## Au$_{2}$CaSn$_{2}$Y (P$\bar{3}$m1, no. 164)
HSE06 hybrid DFT results
E$_{f}$: -0.78 eV per atom

## S$_{4}$Se$_{2}$Ta$_{2}$W (P$\bar{6}$m2, no. 187)
rev-vdW-DF2 results
E$_{f}$: -0.98 eV per atom

## AsCuMg (I4$_{1}$md, no. 109)
r2SCAN meta-GGA results
E$_{f}$: -0.27 eV per atom

## CMo (P6$_{3}$/mmc, no. 194)
OFR2 results
E$_{f}$: -0.06 eV per atom
experiment: CMo (phase not stated): formation enthalpy = -2 kcal/mol, or -0.0434 eV/atom (298 K)

## GeNi$_{2}$Si$_{3}$W$_{2}$ (P4mm, no. 99)
MACE-MPA-0 (machine-learned potential) results
E$_{f}$: -0.06 eV per atom

## Nb2MoAu2 (I4/mmm)
HSE06 hybrid DFT results
E$_{f}$: -0.19 eV per atom

## Co2PtNi8 (C2/m)
DFT (PBEsol) results
E$_{f}$: -0.03 eV per atom

## AuPd$_{12}$Sn$_{3}$ (P4/mmm, no. 123)
WC results
remark: doubtful: it includes the strain energy of another functional's geometry
E$_{f}$: -0.40 eV per atom

## Hf$_{3}$OSi (Cmcm, no. 63)
MACE-MPA-0 (machine-learned potential) results
E$_{f}$: -1.46 eV per atom

## AgAuSn (F$\bar{4}$3m, no. 216)
SCAN results
E$_{f}$: -0.11 eV per atom

## Y4AgZn (P4/mmm)
SCAN results
E$_{f}$: -0.26 eV per atom

## AuC$_{4}$Cs$_{2}$Cu (P4/mmm, no. 123)
PET-MAD-S 1.6+D3(BJ) (machine-learned potential) results
E$_{f}$: 0.18 eV per atom

## MnPt$_{4}$Ru$_{5}$ (P4/mmm, no. 123)
DFT (PBEsol) results
remark: not the ground state; doubtful
E$_{f}$: 0.05 eV per atom

## Ag3SH2 (Immm)
vdW-DF-cx results
remark: doubtful: it relaxed to a cell whose proportions differ from the given one's by over 8%
E$_{f}$: 0.16 eV per atom

## Al$_{2}$O$_{4}$Sr (Ama2, no. 40)
r2SCAN meta-GGA results
E$_{f}$: -3.36 eV per atom
experiment: Al2O4Sr (P21): formation enthalpy = -2338.9 kJ/mol (298 K)

## AlMg$_{4}$O$_{7}$Sc (P6$_{3}$/mmc, no. 194)
SevenNet-0 (machine-learned potential) results
E$_{f}$: -2.92 eV per atom